Calculated properties

When triclinic TiAlBr2Cl4 (P-1, triclinic) is calculated with HSE06 (remark: doubtful: it includes the strain energy of another functional's geometry), the energy of formation is -1.51 eV per atom.
When Zr2Ag2In3Sn (Fmmm) is calculated with r2SCAN+rVV10, the energy of formation is -0.34 eV per atom.
When tetragonal Ti4WRu3 intermetallic (P4/mmm, tetragonal) is calculated with GGA-PBEsol, the energy of formation is -0.56 eV per atom.
We ran GGA-PBEsol on Cu3Si (P63/mmc) and found that its energy of formation is -0.11 eV per atom. Measurements on Cu3Si (phase not stated) find a formation enthalpy of -13.6 kJ/mol, or -0.0352 eV/atom.
When tetragonal zirconium copper arsenide (Zr4CuAs) (P4/mcc, tetragonal) is calculated with GGA-PBEsol, the energy of formation is -0.54 eV per atom.
When Ag3Au5Sn8 (C2/m) is calculated with SevenNet-l3i5 (machine-learned potential), the energy of formation is -0.12 eV per atom.
We ran HSE06 on tetragonal ytterbium ruthenium silicide (YbRu2Si2) (I4/mmm, tetragonal) (remark: doubtful: it includes the strain energy of another functional's geometry) and found that its energy of formation is -0.85 eV per atom.
We ran GGA-PBEsol on triclinic Al4B2N2AsP3 (P1, triclinic) and found that its energy of formation is -0.56 eV per atom.